β-Ga2O3 (#12), Li_Ga-Ca_Ga, S = 1/2 center of charge -2 and roughly C1 symmetry, on one Ga site coordinated by 4 O at 1.84 Å on average and another by 6 O at 2.00 Å on average
functional: r²SCAN on HSE06 geometries
N↑ − N↓ summed over all Ca atoms: 0.00 electrons
N↑ − N↓ summed over all Ga atoms: -0.01 electrons
N↑ − N↓ summed over all Li atoms: 0.00 electrons
N↑ − N↓ summed over all O atoms: 1.01 electrons

wurtzite GaN (#186), Ge_Ga-Ca_Ga, charge state +1, total spin 1/2, approximate point group C1
functional: r²SCAN on HSE06 geometries
N↑ − N↓ summed over all Ca atoms: 0.04 electrons
N↑ − N↓ summed over all Ga atoms: -0.03 electrons
N↑ − N↓ summed over all Ge atoms: 0.00 electrons
N↑ − N↓ summed over all N atoms: 0.99 electrons

monoclinic HfO2 (#14), Nb_Hf-Ca_Hf, charge state 0, total spin 1/2, approximate point group C1
functional: DD-PBE0 on HSE06 geometries
remark: this charge is never the stable one
N↑ − N↓ summed over all Ca atoms: 0.00 electrons
N↑ − N↓ summed over all Hf atoms: -0.03 electrons
N↑ − N↓ summed over all Nb atoms: 0.00 electrons
N↑ − N↓ summed over all O atoms: 1.03 electrons

Si-I, Ca_i, charge q = 0, electron spin 1, symmetry ≈ C_3v
functional: HSE
remark: probably depends on the cell's size
N↑ − N↓ summed over all Ca atoms: 0.12 electrons
N↑ − N↓ summed over all Si atoms: 1.88 electrons